detailed balance with unit sticking on RPBE//rev-vdW-DF2 predicts that HI adsorbed on W(110) (remark: the same calculation in rev-vdW-DF2 missed its lab check on binding energies) has a log10 of the desorption rate constant in s⁻¹ (200 °C) of 12.8, a log10 of the desorption rate constant in s⁻¹ (300 °C) of 13.1 and a log10 of the desorption rate constant in s⁻¹ (400 °C) of 13.4.
r²SCAN molecular dynamics predicts that one impact of a neutral 15 eV Ar atom on rearranged form of amorphous SiO2 with F (incident along the normal, aimed at a point 0.1 Å from the middle of the widest gap between the top atoms, on a line that passes 1.84 Å from F 0.5 Å below the top and 1.56 Å from O 1.2 Å below the top, slab at 0 K, depths below the host's highest atom, negative above it) (remark: one trajectory, not a mean; a learned potential made the glass) has a distance from the projectile to its nearest atom (at 522.5 fs) of 3.33 Å.
r²SCAN on r²SCAN+rVV10 geometries gives a substrate-free ZrO₂ film with a thickness of 6 cation layers, cut parallel to the (010) plane of the polar Pca21 crystal (polar axis [001], H₂O-covered surfaces (2 H₂O/27 Å² each)) (remark: the same calculation in r2SCAN+rVV10 missed its lab check) a surface energy (mean of both faces, relative to the crystal and free H2O at 0 K) of -0.16 J/m2 and an energy change from the bare film (per H2O taken up, negative if favorable) of -1.694 eV.
r²SCAN+rVV10 gives the reaction Si-C + NH3 → Si-NH2 + H-C of one molecule with one Si-C bond in a-SiCN:H with 39 at.% H (modeled as Si₃₆N₂₂C₂₈H₅₄) (one typical scissile bond of 1.85 Å, first coordination shell of the attacked Si: 1 H, 1 N, 2 C, of the leaving C: 1 H, 3 Si at 106°, 110° and 116° from the bond) (remark: not checked against measurements; the glass is a bond-switching model) an energy of the molecule beside the bond before it reacts (relative to the free gas and the empty glass) of -0.38 eV.
ωB97M-V//r²SCAN+rVV10 gives the reaction CH3* + H* → CH4(g) (recombinative desorption) at two bonded surface atoms (Ga-CH3 and N-H) on otherwise clean GaN(101̄0) at ε_∥ = −3.0% (cell cross-section 1.24 nm² parallel to the surface) (remark: not checked against measurements) a reaction energy (to the separated products) of 1.85 eV, a reaction energy (to the adsorbed products, before desorption) of 1.55 eV and a desorption energy of the gaseous product of 0.29 eV.
DFT-HSE06 predicts that Vac_{Ga}–W_{In} in GaInO₄Zn (space group #10) (Ga and Zn ordered in rows, charge +2, spin 1, on the In site with 6 O at a mean 2.19 Å, about C1 symmetry, nucleus: Ga with 5 O at 1.86 to 2.17 Å, 4.01 Å from the atom with the most spin) (remark: the isotropic part lacks core polarization) has an isotropic ⁶⁹Ga hyperfine coupling a of -46.5 MHz and an axial ⁶⁹Ga hyperfine coupling b (A∥ = a + 2b) of -0.49 MHz.
DD-RSH-CAM predicts that Cu on C's site in C (space group Fd-3m) has a distance from the Cu atom to its nearest neighbour, C (charge -1) of 1.76 Å, a displacement of the Cu atom from the lattice site (charge -1) of 0.09 Å, a distance from the Cu atom to its nearest neighbour, C (charge -2) of 1.77 Å and a displacement of the Cu atom from the lattice site (charge -2) of 0.04 Å.
ωB97M-V/SMD//B3LYP-D4 predicts that the Si-O bond-breaking reaction of water with the borosilicate glass model Si(OH)₃-OB(OH)₂ in aqueous solution (associative pathway in pure water, 3 extra explicit H2O) (remark: this method missed its lab check) has an electronic energy of the product complex relative to the separated reactants of -49.8 kJ/mol.
RPBE//rev-vdW-DF2 gives the elementary step CH₄* → CH₃* + H* on CH₃-precovered Mo(110) (7.1 CH₃/nm²) (1.12 nm² of surface per periodic cell) (remark: the layer rearranges into a higher form than its reference, and a lower one may exist) a reverse activation barrier from the separately adsorbed products of 0.97 eV, an energy of the transition state relative to the gas-phase reactant of 1.88 eV and an energy of the transition state less that on the clean surface, both relative to the gas of 0.74 eV.
RPBE gives Vac_{Ru}–Nb_{Ru} in hexagonal close-packed Ru (minimum-energy geometry along the jump path) (remark: a rival form or path lies close; the same calculation in PBEsol missed its lab check) a relaxation volume of -0.2 Å³.
DFT-HSE06 predicts that aluminum–gadolinium co-doped tetragonal HfO₂ (P42/nmc), on 3.12% and 3.12% of cation sites respectively, with 1.56% of O sites vacant as compensation (zero stress, one Hf₃₀AlGdO₆₃ special quasirandom structure (SQS)) (remark: not checked against measurements; the tetragonal cell is distorted, and is tetragonal only on average; 4f levels left out) has a calculated band gap (counting any defect levels) of 6.12 eV.
rev-vdW-DF2 predicts that Si-terminated ZrSi₂(021) with one Zr atom 4.6 Å below the surface replaced by O (axes c < a < b, O relaxes off the site) has a height of O above the clean surface's top atoms of -4.05 Å, a displacement of O from the lattice site of 1.62 Å, a distance from O to the nearest Si of 1.71 Å, a Bader charge of O of -1.59 e and a largest displacement of a host atom of 0.34 Å.
B2GP-PLYP-D3(BJ)//ωB97X-D3(BJ) predicts that the polar dissociation of an isolated B₂(OH)₄ molecule by electron impact to isomerized HOB(OH)B(O)OH⁺ and H⁻ (parent molecule: tetrahydroxydiboron) (remark: not checked against measurements) has a thermochemical threshold energy at 0 K of 8.83 eV.
HSE06 on r²SCAN+rVV10 geometries gives a substrate-free HfO₂ film with a thickness of 6 cation layers, cut parallel to the (010) plane of the polar Pca21 crystal (polar axis [001], NH₃-covered surfaces (2 NH₃/26 Å² each)) (remark: not checked against measurements; sensitive to the arrangement of H; the k-mesh can miss a band edge) an electron affinity (from the bulk band edge, mean of both faces) of -0.18 eV.
r²SCAN+rVV10 predicts that Si(100) slab with HCl uptake of 3.4 molecules per square nanometre, built from the bare p(2×2) surface with buckled dimers (simulation cell with a 1.18 nm² cross-section parallel to the surface) (remark: this method missed its lab check on level shifts) has a highest occupied level of the slab (relative to vacuum) of -5.89 eV and a lowest unoccupied level of the slab (relative to vacuum) of -4.50 eV.
r²SCAN on r²SCAN+rVV10 geometries gives a surface Al atom (bonded to 6 Ru and 2 Al, and to Ta of the adsorbate; 0.3 Å below the adsorbate-free surface's top heavy atom) beside intact adsorbed TaCl5 on bare RuAl(110) (coverage 1.00 per nm²) (remark: at best metastable, as a reacted form is lower) a Bader charge of Al (ground state) of 1.66 e and a Bader charge of Al (with the core hole, counting its charge) of 0.14 e.